DFT results

1. GaIn₂N₄Sc (Cm): GGA-PBEsol shortest Sc–neighbor distance in the first coordination shell 2.055 Å, d_max from Sc to its first coordination shell 2.133 Å
2. CSi₃ (P3m1), (0001) in-plane biaxial strain of +0.5%: Tersoff (force field) average volume per atom 14.5 A^3/atom
3. C₄Cr₃Nb₃ (P4mm), at 2.5 GPa: r²SCAN magnetic moment per atom 0.81 μB/atom
4. HfPtS₄ (P4̄m2): GGA-PBE electronic DOS in a window of about ±0.2 eV centered on the Fermi energy 0.505 states/eV per atom
5. CoCuAl (F-43m): GGA-PBEsol θ_D from elastic constants 196.2 K
6. Ag₃Au₂CuSn₂ (Pm): GGA-PBEsol electronic DOS in a window of about ±0.2 eV centered on the Fermi energy 0.273 states/eV per atom
7. Cu₃Ni (R3̄m), biaxially strained by +2% in the (0001) plane, cell otherwise fixed: CHGNet 0.3.0 (machine-learned potential) elastic strain energy 10.45 meV atom⁻¹, avg. in-plane stress (+ = tension) 6.662 GPa
8. Co₅NiTi₄ (P4/mmm): AM05 magnetic moment per atom 0.08 μB/atom
9. O₈Si₂TiZr (I4̄m2): DFT-LDA computed band gap 2.47 eV
10. Al₃As₆GaIn₂ (Cm): PET-MAD-S 1.6 (machine-learned potential) average volume per atom 24.7 A^3/atom
11. AuCu7O4 (P2/m): HSEsol computed minimum direct band gap 1.772 eV
12. BCuGaTe₄ (I4̄): PET-OMAD-S (machine-learned potential) lowest optical phonon frequency at Γ (imaginary shown as negative) 61.32 cm-1